DFT results

orthorhombic AlB4N5 (space group Imm2), +2% isotropic strain within the (001) plane
functional: GFN1-xTB (tight binding)
ΔE vs. the undeformed cell: 9.614 meV per atom
average of the two in-plane principal stresses (tension taken as positive): 10.90 GPa

tetragonal Mg2SeTe (space group I-42d), +0.75% isotropic strain within the (100) plane
functional: PBEsol
ΔE vs. the undeformed cell: 0.358 meV per atom
average of the two in-plane principal stresses (tension taken as positive): 0.265 GPa

tetragonal CaPb2SnTe4 (space group P4/mmm), -2.4% isotropic strain within the (001) plane
functional: TPSS
ΔE vs. the undeformed cell: 16.12 meV per atom
average of the two in-plane principal stresses (tension taken as positive): -3.246 GPa

SrPbF6 (space group R-3), +2.25% shear strain between [1-100] and [11-20]
functional: PBEsol
ΔE vs. the undeformed cell: 0.368 meV per atom
shear stress τ: 0.270 GPa

tetragonal palladium monoxide (space group P4_2/mmc), uniaxially strained by +3% along [001]
functional: PBEsol
ΔE vs. the undeformed cell: 5.783 meV per atom
stress along the uniaxial loading direction (positive for tension): 5.244 GPa

trigonal RbK5P2 (space group P3m1), -0.75% isotropic strain within the (0001) plane
functional: r²SCAN
ΔE vs. the undeformed cell: 0.510 meV per atom
average of the two in-plane principal stresses (tension taken as positive): -0.308 GPa

full-Heusler NbFe2Al (space group Fm-3m), +2% biaxial strain in the (110) plane, other dimensions held
functional: SevenNet-l3i5 (machine-learned potential)
ΔE vs. the undeformed cell: 16.47 meV per atom
average of the two in-plane principal stresses (tension taken as positive): 9.549 GPa

monoclinic ScInS3 (space group P2_1/m), +1.5% strain along the [010] axis, no transverse cell relaxation
functional: r2SCAN+D3(BJ)
ΔE vs. the undeformed cell: 1.558 meV per atom
stress along the uniaxial loading direction (positive for tension): 1.347 GPa

cubic titanium orthosilicate (space group F-43m), +1.5% isotropic strain within the (001) plane
functional: r²SCAN
ΔE vs. the undeformed cell: 2.450 meV per atom
average of the two in-plane principal stresses (tension taken as positive): 1.345 GPa

rhombohedral In2Al5P3As4 (space group R3m), uniaxially strained by -4.5% along [0001]
functional: GFN1-xTB (tight binding)
ΔE vs. the undeformed cell: 12.82 meV per atom
stress along the uniaxial loading direction (positive for tension): -3.752 GPa

monoclinic In2TaNbO8 (space group P2), +1.5% isotropic strain within the (010) plane
functional: r²SCAN
ΔE vs. the undeformed cell: 5.068 meV per atom
average of the two in-plane principal stresses (tension taken as positive): 4.453 GPa

triclinic Cd4Hg2S4TeSe (space group P1), +3% isotropic strain within the (001) plane
functional: LDA
ΔE vs. the undeformed cell: 12.69 meV per atom
average of the two in-plane principal stresses (tension taken as positive): 2.545 GPa

thortveitite (Sc2Si2O7) (space group C2/m), +1% uniaxial strain along [001], other dimensions held
functional: MACE-MPA-0+D3(BJ) (machine-learned potential)
ΔE vs. the undeformed cell: 0.874 meV per atom
stress along the uniaxial loading direction (positive for tension): 2.384 GPa

tetragonal MgAl2Se4 (space group I-42m), +3% biaxial strain parallel to (001), zero out-of-plane strain
functional: r²SCAN
ΔE vs. the undeformed cell: 14.45 meV per atom
average of the two in-plane principal stresses (tension taken as positive): 2.852 GPa

rhombohedral Al3B2As5 (space group R3m), -1.2% isotropic strain within the (10-10) plane
functional: PET-OMat-S (machine-learned potential)
ΔE vs. the undeformed cell: 3.299 meV per atom
average of the two in-plane principal stresses (tension taken as positive): -2.239 GPa

c-boron nitride, +3.6% strain along the [111] axis, no transverse cell relaxation
functional: r²SCAN
ΔE vs. the undeformed cell: 21.70 meV per atom
stress along the uniaxial loading direction (positive for tension): 31.84 GPa